DFT results

transition-state theory on HSE06-D3(BJ)//r2SCAN+rVV10 (no better than guessing on published processes) gives the initial uptake of bis(ethylcyclopentadienyl)ruthenium after the inhibitor acetic acid (100 Pa; a layer with a one-molecule gap in each cell wherever it stays, which leaves SiOCH with none) on Cu2O(100) representing native copper oxide (bridging OH density 5.6 nm⁻²) versus methyl-functionalized a-SiO2 representing SiOCH (Si-CH3 density 2.8 nm⁻², OH density 1.4 nm⁻²) (p_precursor = 10 Pa) (remark: r2SCAN+rVV10 missed its lab check on sticking probabilities; first steps on ideal surfaces, not a film's selectivity; one patch of a glass that a learned potential made; the limits are for a further step that takes 1 s or no time; the slab may have a lower form; this approach missed its lab check on selectivity; uptake on SiOCH may be too high; uptake on oxidised Cu may be too low) a lower limit of log10 of the uptake rate on oxidised Cu over that on SiOCH at 150 °C of -2.2 and an upper limit of log10 of the uptake rate on oxidised Cu over that on SiOCH at 150 °C of 1.1.